Task: estimate the RPBE result for a Ge dangling bond (backed by three Si) near the interface of SiO2 on relaxed Si0.75Ge0.25(001) (0.5 Å into the Si0.75Ge0.25 from interface 2, total charge 0, reaction: Ge• + H2 → Ge-H + H) (remark: one path at one site in one model; the end was held apart, and is no minimum; a doubtful saddle; no saddle lies above both ends; the same calculation in HSE06 missed its lab check).
Answer: energy of the transition state relative to the final state 0.00 eV

Task: estimate the rev-vdW-DF2//r2SCAN+rVV10 result for the etch step H(g) → H (on the site's own Si), with the surface's Si-Si (the named bond) parted (the first reaction of H• near the Si-Si back bond of (*Si)2SiCl2; once the site has reacted with 1 Cl2) on Si(111), with one Cl on each top Si atom (1.15 nm² cell) (remark: r2SCAN+rVV10 missed its lab check on barriers; an adsorbed atom starts beneath the surface; another bond may react more easily; includes the strain of a crowded layer; its electronic state is in doubt; semilocal DFT tends to lower or remove radicals' barriers; the path was followed in a higher electronic state).
Answer: activation barrier in the reverse direction 2.64 eV

Q: What does DFT (r2SCAN) give for defect-free O site near the all-amorphous interface of Al2O3 on InGaZnO4 (2.4 Å into the amorphous InGaZnO4 from interface 1, total charge +1, reaction: O-H → H on another O, sought towards the channel's middle) (remark: one path at one site in one model; may include a change elsewhere in the stack; an end point may not be fully relaxed; the products have a lower arrangement; not checked against measurements)?
A: The energy of the transition state relative to the final state is 0.19 eV and the ΔE_rxn is -0.02 eV.

Task: estimate the r2SCAN+rVV10 result for the etch step CH3F(g) → CH3 (on 1 Si) + F (on 1 Si) (CH3F breaking its C-F bond) on bare 4H-SiC(11-20) (lateral cell area of 1.07 nm²) (remark: not checked against measurements; a lower path may exist; a spin crossing wasn't calculated; its electronic state is in doubt).
Answer: activation barrier in the reverse direction 3.15 eV

Task: estimate the RPBE result for an O vacancy near the interface of amorphous SiO2 on amorphous InGaZnO4 (model 2) (1.8 Å into the amorphous SiO2 from interface 1, total charge 0, reaction: Si-Si + HF → Si-F + H-Si) (remark: one path at one site in one model; may include a change elsewhere in the stack; not checked against measurements).
Answer: energy of the transition state relative to the final state 3.02 eV

Task: estimate the r2SCAN+rVV10 result for the etch step CCl4(g) → CCl2 (on 2 Ni) + 2 Cl (each on 1 Si), where the CCl2 is held only through its Cl, with no bond from its C to the surface (CCl4 breaking its C-Cl bond) on clean NiSi(010) (Pnma setting, b the shortest axis) (lateral cell area of 1.13 nm²) (remark: not checked against measurements; a far lower form of the product probably exists; a structure isn't fully relaxed; the surface is metastable, as it has a lower form).
Answer: activation barrier in the reverse direction 1.77 eV

Q: What does HSE06-D3(BJ)//r2SCAN+rVV10 with a ωB97M-V cluster correction give for the etch step (*O)2SiF2 + HF(g) + NH3(g) → (*O)SiF3 + *OH + NH3(g) (HF breaking the Si-O back bond, with NH3 as the proton's relay) on amorphous SiO2 with 4.1 × 10¹⁴ F atoms/cm² (cleavage of the 1.61 Å bond of the Si initially coordinated by F at 1.56 and 1.58 Å and O at 1.60 and 1.61 Å, cell area 1.45 nm²) (remark: r2SCAN+rVV10 missed its lab check on barriers; a barrierless path may exist; a higher saddle may lie on the way; one patch of a glass that a learned potential made; one site of one small amorphous model; the saddle covers only a later part of the step; the saddle covers only part of the step; the surface is metastable, as it has a lower form)?
A: The E_a,rev (from adsorbed products) is 0.12 eV.

Task: estimate the HISS result for a Si dangling bond backed by two O and one Si near the SiO2/Si(001) interface (model 2) (0.9 Å into the amorphous SiO2 from interface 1, total charge +1, reaction: Si-H → bare Si + H in a nearby bond) (remark: one path at one site in one model; the same calculation in HSE06 missed its lab check).
Answer: energy of the transition state relative to the final state 0.70 eV